First-principles data

At the r2SCAN+D3(BJ) level, rhombohedral Cd3 Mg2 S3 Te2 in R3m shows a hole eff. mass (directional harmonic avg.) of 0.366 m_0.

At the r2SCAN meta-GGA level, triclinic Ag4 O8 Si1 Sn1 Zn2 in P1 (remark: doubtful) shows a hole eff. mass (directional harmonic avg.) of 3.019 m_0.

At the GLLB-SC level, orthorhombic Pb5 S1 Se2 Te2 in Imm2 shows a hole eff. mass (directional harmonic avg.) of 0.152 m_0.

According to GGA-PBEsol, orthorhombic Ge3 Ru4 Si3 in C222 (remark: doubtful: the gap is so narrow that the bands may be inverted) has a hole eff. mass (directional harmonic avg.) of 0.291 m_0.

At the GFN1-xTB (tight binding) level, Ag2ClI in I-42d shows a hole eff. mass (directional harmonic avg.) of 1.135 m_0, a G_VRH of 7.13 GPa, a Young's modulus (Voigt–Reuss–Hill average) of 20.19 GPa, a C11 of 44.25 GPa, a C12 of 35.49 GPa and a C13 of 37.65 GPa.

According to PBEsol+D3, tetragonal Cd1 H10 K6 Zn1 in I-42m has a hole eff. mass (directional harmonic avg.) of 1.633 m_0 and a mixing energy relative to K3ZnH5 and K3CdH5 in the I4/mcm structure of 1.849 meV atom⁻¹.

At the BEEF-vdW level, monoclinic Al2 Li2 S1 Se3 in C2 (remark: doubtful) shows a hole eff. mass (directional harmonic avg.) of 0.684 m_0.

At the r2SCAN+D3(BJ) level, Zr3S2TeSe3 in P1 shows a hole eff. mass (directional harmonic avg.) of 0.290 m_0 and a mixing energy relative to Zr3S2Se4 and Zr3S2Te4 in the R3 structure of 3.281 meV atom⁻¹.

According to DFT-LDA, a sheet of Mg2VI6 in C2/m (1 layer) (remark: doubtful) has a hole eff. mass (directional harmonic avg.) of 5.775 m_0.

At the GGA-PBEsol level, MgY2GeO6 in R-3 (remark: doubtful) shows a hole eff. mass (directional harmonic avg.) of 1.114 m_0.

At the r2SCAN meta-GGA level, K2MnF5 in P4/mmm (remark: not the ground state; doubtful) shows a hole eff. mass (directional harmonic avg.) of 1.545 m_0.

At the WC level, monoclinic Rb8 S1 Se1 Te2 in P2/m (remark: doubtful) shows a hole eff. mass (directional harmonic avg.) of 2.422 m_0.

At the r2SCAN+SOC level, monoclinic Au1 Cl1 Cs1 F2 in C2/m (remark: doubtful) shows a hole eff. mass (directional harmonic avg.) of 4.050 m_0.

At the r2SCAN+rVV10 level, rhombohedral Cu1 O1 S1 Sc1 in R-3m shows a hole eff. mass (directional harmonic avg.) of 0.846 m_0.

According to HSE06 hybrid DFT, orthorhombic Ge1 O8 Pt2 Sn1 in Immm has a hole eff. mass (directional harmonic avg.) of 1.459 m_0.

According to GGA-PBEsol, monoclinic Cs2 K1 Rb1 Se2 Te4 in Cm (remark: doubtful: the gap is so narrow that the bands may be inverted) has a hole eff. mass (directional harmonic avg.) of 0.310 m_0.

According to r2SCAN meta-GGA, Cs2InBr2Cl3 in Fmm2 (remark: doubtful) has a hole eff. mass (directional harmonic avg.) of 2.023 m_0.

At the r2SCAN meta-GGA level, rhombohedral Bi1 O6 Sc1 Sr2 in R-3 (remark: doubtful) shows a hole eff. mass (directional harmonic avg.) of 3.251 m_0.

At the r2SCAN+rVV10 level, an atomically thin sheet of monoclinic Cr1 I1 Se1 in P21/m (1L) shows a hole eff. mass (directional harmonic avg.) of 1.235 m_0 and a largest local spin magnetic moment μ_spin of 3.091 μB.

According to r2SCAN+D3(BJ), orthorhombic SiP2 in Pnma has a hole eff. mass (directional harmonic avg.) of 0.731 m_0.

At the r2SCAN meta-GGA level, orthorhombic Cl1 I7 Rb4 in Amm2 (remark: doubtful) shows a hole eff. mass (directional harmonic avg.) of 0.945 m_0.

According to r2SCAN+D3(BJ), an atomically thin sheet of rhombohedral Pt1 S6 Sn1 Ti1 in R3 (4L) has a hole eff. mass (directional harmonic avg.) of 3.418 m_0.

At the r2SCAN meta-GGA level, monoclinic O6 Sb2 Zn3 in P21/c (remark: doubtful) shows a hole eff. mass (directional harmonic avg.) of 2.921 m_0.

According to r2SCAN+D3(BJ), a sheet of GaCl in C2/m (2 layers) has a hole eff. mass (directional harmonic avg.) of 0.116 m_0.

According to GGA-PBEsol, monoclinic Ca1 Cu2 Se3 Si1 Te1 in Cm has a hole eff. mass (directional harmonic avg.) of 0.298 m_0.

According to r2SCAN meta-GGA, Pb3SnSSe3 in Cm has a hole eff. mass (directional harmonic avg.) of 0.168 m_0.

At the MS2 level, tetragonal Co1 Ir1 Nb2 Pb2 in P-4m2 (remark: doubtful) shows a hole eff. mass (directional harmonic avg.) of 0.444 m_0.

At the r2SCAN meta-GGA level, rhombohedral F3 Na3 O3 W1 in R3 (remark: doubtful) shows a hole eff. mass (directional harmonic avg.) of 8.888 m_0.

According to HSEsol, triclinic Mg6 S4 Se1 Te1 in P1 has a hole eff. mass (directional harmonic avg.) of 0.669 m_0.

According to DFT-LDA, Bi4TeSe3S2 in Cm has a hole eff. mass (directional harmonic avg.) of 0.303 m_0.

According to r2SCAN meta-GGA, tetragonal Ba1 Bi1 F1 S2 in P4/nmm has a hole eff. mass (directional harmonic avg.) of 0.337 m_0.

According to GGA-PBEsol, orthorhombic Al3 Ga1 S4 Se4 Zn2 in P222 has a hole eff. mass (directional harmonic avg.) of 0.797 m_0, a G_VRH of 29.65 GPa, a Young's modulus (Voigt–Reuss–Hill average) of 74.85 GPa, a Γ-point frequency of the computational cell's topmost phonon branch of 469.0 1/cm, a mixing energy relative to ZnGa2Se2S2 and ZnAl2Se2S2 in the P-42m structure of -8.993 meV atom⁻¹ and a polycrystalline Poisson's ratio ν (Hill average) of 0.262.